Calculated properties

orthorhombic Ta5GaB2 (tantalum gallium boride) [Fmmm], C dopant on a B site, 1 in 8 by DFT (r2SCAN) => N(E) within ~0.4 eV of EF 0.401 states/eV per atom